GeSnSTe (P4/mmm, tetragonal), at 2 GPa by r²SCAN => change in volume -3.438 %
Hf2TiN2O (I4/mmm, tetragonal), at 8 GPa by GGA-PBEsol => change in volume -2.691 %
Y2SrTiO6 (R32, rhombohedral), at 2 GPa by GGA-PBEsol => change in volume -2.002 %
LaRh3 (R-3m, rhombohedral), at 9 GPa by GGA-PBEsol => change in volume -4.691 %
Pd4GeSi (P-6m2), at 1.5 GPa by GGA-PBE => change in volume -0.944 %
CuInC2O6 (R-3), at 4.5 GPa by GGA-PBEsol => change in volume -4.166 %
Ba2TiSnO6 (P4/mmm), at 10 GPa by GGA-PBEsol => change in volume -5.236 %
Nb2SnO6 (P-3m1, trigonal), at 6 GPa by r²SCAN => change in volume -3.610 %
1T-platinum diselenide, at 3 GPa by PBE+D3(BJ) => change in volume -4.014 %
manganese telluride (P63/mmc, hexagonal), at 0.5 GPa by GGA-PBEsol => change in volume -1.242 %
La2ScTiO6 (P4/mmm, tetragonal), at 8 GPa by GGA-PBE => change in volume -4.306 %
Ga2Al4N3Sb3 (P3m1, trigonal), at 2 GPa by r2SCAN+rVV10 => change in volume -2.719 %
CSi7 (P3m1, trigonal), at 3 GPa by GGA-PBEsol => change in volume -2.835 %
ZrHfO4 (P-4m2), at 12 GPa by GGA-PBE => change in volume -5.869 %
NbTi2MoN4 (P4/mmm), at 4 GPa by GGA-PBEsol => change in volume -1.217 %
Ga7Te10 (R32, rhombohedral), at 4 GPa by r²SCAN => change in volume -11.77 %
NaYGe2O6 (P4/mmm, tetragonal), at 4 GPa by GGA-PBEsol => change in volume -1.905 %
In3Ga2P2As3 (R3m, rhombohedral), at 1 GPa by r²SCAN => change in volume -1.450 %
Fe2PdNi (P3m1, trigonal), at 10 GPa by GGA-PBEsol => change in volume -4.380 %
KLiH2S2 (P-4m2), at 4 GPa by GGA-PBEsol => change in volume -18.14 %
Co3NiSi4 (R3, rhombohedral), at 12 GPa by GGA-PBE => change in volume -4.899 %
AgBSi (P63/mmc, hexagonal), at 2.5 GPa by GGA-PBEsol => change in volume -2.136 %
La3FeAl2O9 (P4/mmm, tetragonal), at 8 GPa by GGA-PBEsol => change in volume -3.557 %
SiGe (P-6m2, hexagonal), at 1.5 GPa by GGA-PBE => change in volume -1.900 %
ZrAgZnC2 (I-4m2), at 6 GPa by GGA-PBE => change in volume -5.600 %
Si7C6Ge (R3m, rhombohedral), at 8 GPa by rev-vdW-DF2 (remark: doubtful: the cell's symmetry or starting geometry may have kept it from a lower structure) => change in volume -8.217 %
ZnSnS2 (P-6m2), at 1 GPa by rev-vdW-DF2 => change in volume -4.776 %
In2SeS (P3m1, trigonal), at 6 GPa by PBE+D3(BJ) => change in volume -12.56 %
Na2ScBiSb (P4/nmm, tetragonal), at 1 GPa by GGA-PBEsol => change in volume -3.913 %
Co4SnP (P-6m2, hexagonal), at 4 GPa by GGA-PBE => change in volume -2.114 %
NbBGe2 (R3m, rhombohedral), at 10 GPa by GGA-PBEsol => change in volume -6.660 %
CoAg (R-3m, rhombohedral), at 12 GPa by GGA-PBE => change in volume -7.517 %